At the r²SCAN+rVV10 level, C14H12O8Zn2 [I41/a, No. 88] shows a crystal density of 2.21 g/cc. According to r2SCAN meta-GGA, Ag1 Ca2 Ga7 [P-4m2, No. 115] has a crystal density of 5.67 g/cc. According to r2SCAN meta-GGA, Bi1 O6 Sb1 W1 [C2, No. 5] has a crystal density of 7.97 g/cc. According to r2SCAN meta-GGA, Mg2 Pt3 Sn2 [R3m, No. 160] (remark: elastically unstable) has a crystal density of 11.2 g/cc. At the r²SCAN+U level, La2 Mg1 Ni1 O6 [C2/m, No. 12] shows a crystal density of 6.65 g/cc. According to r2SCAN meta-GGA, Ca2LaMg2 [Cmcm] has a crystal density of 2.64 g/cc. According to r2SCAN meta-GGA, Ba8 Nb7 O24 [P3m1, No. 156] has a crystal density of 6.27 g/cc. According to r2SCAN meta-GGA, Au1 O4 Y2 [I4/mmm, No. 139] has a crystal density of 7.68 g/cc.